formula  space group  case  functional  remark  result  measured
(010) CFe2Ge2LaY surface  Cm, No. 8  8.0-Å-thick slab  DFT-HSE06  doubtful  workfunction 3.7 eV  -
Na6OTe2  P-3m1, No. 164  -  MACE-MPA-0 (machine-learned potential)  -  formation energy from the elements -1.1 eV/atom  -
Fe4NiPd4  I4/mmm, No. 139  -  SOGGA  -  magnetization M 1.5 μB/atom  -
B2V3  P4/mbm, No. 127  -  DFT-HSE06  -  DOS within ~0.2 eV of E_F 0.245 states/eV per atom  -
CHf2NZr2  C2, No. 5  -  DFT-r2SCAN  -  computed bandgap energy 0.0 eV  -
(10-10) Ca2Cu3Ge surface  P63/mmc, No. 194  13.8-Å-thick slab  DFT-r2SCAN  -  average distance from each atom to its closest neighbor 2.669 Å; vertical distance between the film's topmost and bottommost nuclei 12.71 Å; shortest interatomic distance d_min 2.449 Å  -
CuInMgPt  F-43m, No. 216  Co_Cu, on 1 of 8 sublattice sites  PBEsol+DMFT  -  largest long-lived d-shell local moment in the paramagnetic state 1.067 Bohr magnetons; highest instantaneous on-site magnetic moment of the d electrons 1.604 Bohr magnetons  -
(10-10) Al2Cu3Ti surface  P63/mmc, No. 194  10.6-Å-thick slab  r²SCAN+rVV10  -  surface energy per unit area 2.2 J/m^2  -
Si15Sn  P3m1, No. 156  V_Si (q = 0) (site 9 of 15), 64-site supercell  HSE03  -  DOS within ~0.4 eV of E_F 0.074 states/eV per atom  -
Sc2GaAl5N8  Cm  neutral Al vacancy (site 2 of 4), 64-atom cell  DD-r²SCANH  doubtful  computed maximum gap around the Fermi energy 2.131 eV  -
TaWSSe3  P3m1  Sc substituting for W (next to 6 Se), 1 in 6  r²SCAN+D3(BJ)  -  cell length a 3.379 Å; c 25.52 Å; average distance from the dopant site to its 6 nearest neighbors 2.647 Å; relative change in volume per atom 1.960 %  -
BaP2Zr  R-3m, No. 166  V_Zr (q = 0), 28-atom simulation cell, with respect to the elemental phases  rev-vdW-DF2  doubtful: it includes the strain energy of another functional's geometry  formation energy 6.9 eV  -
AgGaSe2  C2/m, No. 12  -  DFT-PBEsol  -  computed bandgap energy 0.0 eV  AgGaSe2 (chalcopyrite, I-42d): band gap = 1.83 eV (300 K)
InSiTe3  -  sheet  DFT-r2SCAN  -  E_vac − E_CBM 4.4 eV  -
(11-20) AlNSiTi surface  P63mc, No. 186  4.2-Å-thick slab  DFT-r2SCAN  doubtful: a label or description may not fit the structure that was computed  workfunction 4.0 eV  -
(010) CaP4 surface  P21/c, No. 14  5.2-Å-thick slab  DFT-PBEsol  -  surface energy per unit area 0.7 J/m^2  -
MgNb2Rh3  P4/mmm, No. 123  -  DFT-HSE06  doubtful: it includes the strain energy of another functional's geometry  formation energy from the elements -0.6 eV/atom  -
Ge3O9PbSi  P-6c2, No. 188  -  DFT-PBEsol  -  V/N 13 Å3/atom  -
KSTl  P21/m, No. 11  Tl_K (q = 0), 36-site supercell  DFT-HSE06  -  computed maximum gap around the Fermi energy 2.248 eV; computed E_LUMO − E_HOMO 2.248 eV  -
Mg3ScZr3  Cmcm, No. 63  -  PET-MAD-S 1.6 (machine-learned potential)  -  bulk modulus B 51 GPa  -
hexagonal H3O3Y  -  -  TASK  -  computed bandgap energy 6.2 eV  -
Ba3S7Ti2  I4/mmm, No. 139  V_Ti (q = 0), 24-site supercell  DFT-r2SCAN  -  computed E_LUMO − E_HOMO 0.000 eV  -
(100) Bf-BTi surface  -  9.8-Å-thick slab  DFT-HSE06  doubtful: it includes the strain energy of another functional's geometry  surface energy per unit area 3.5 J/m^2  -
BaInAuGe2  I4mm  -  DFT-HSE06  -  DOS within ~0.4 eV of E_F 0.313 states/eV per atom  -